Simulation summary

P8O9 in R-3m by r²SCAN+D3(BJ) => D<sub>calc</sub> 3.038 g cm⁻³, mean nearest-neighbour distance 2.045 Å, length of lattice vector a 3.069 Å, c-axis lattice parameter 78.75 Å, mean first-shell distance at the O site 2.116 Å
orthorhombic Zr<sub>3</sub>Co<sub>3</sub>Zn<sub>2</sub>Hg in #38, -3% biaxial strain in the (001) plane by DFT (PBEsol) => longest Zr–X distance (X = first-shell neighbor) 3.211 Å, ε<sub>zz</sub> (z normal to the (001) plane) 4.126 %
C12H10Br2ZnN2O4 in P-1, on the lattice of C12H10Cl2ZnN2O4 by r²SCAN+rVV10 => calculated minimum direct energy gap 2.452 eV
pyrite-type plumbic oxide in #205 by r2SCAN meta-GGA => length of lattice vector a 5.377 Å, D<sub>calc</sub> 10.22 g cm⁻³, mean nearest-neighbour distance 2.196 Å, minimum distance from O to its nearest neighbors 2.196 Å, longest O–X distance (X = first-shell neighbor) 2.196 Å; vs measured: PbO2 (plattnerite, P42/mnm): density = 9.64 g/cm³
rhombohedral Fe<sub>2</sub>Co<sub>2</sub>Ni in #160 by SevenNet-l3i5 (machine-learned potential) => elastic constant C<sub>44</sub> 54.71 GPa, Poisson's ratio ν<sub>H</sub> in the Hill approximation 0.271, polycrystalline P-wave velocity 5.555 km/s, aggregate shear-wave velocity V<sub>S</sub> 3.113 km/s, Debye temperature from elastic wave velocities 461.0 K
monoclinic Mg<sub>6</sub>S<sub>5</sub>Se in #12 by HSE06+BSE => index of refraction at 589 nm (excitons included) 2.606
orthorhombic iodotrifluoromethane (CIF<sub>3</sub>) in #36, -0.75% biaxial strain in the (010) plane by rev-vdW-DF2 => cell volume per atom 20.1 A^3/atom
monoclinic Co<sub>2</sub>NiPd in #11 by r2SCAN meta-GGA => magnetic moment per atom 1.22 μ_B/atom